DFT results

The (11-20) surface of CuPt-ordered AlGaAs2 [R3m] (8.1 Å film) was studied in PET-OMat-S (machine-learned potential), where its surface energy γ equals 0.63 J/m^2. titanium monoaluminide (TiAl) [C2/m] was studied in DFT (r2SCAN), where its ΔHf equals -0.39 eV per atom. As measured, TiAl (P4/mmm) has a formation enthalpy of -74.5 kJ/mol.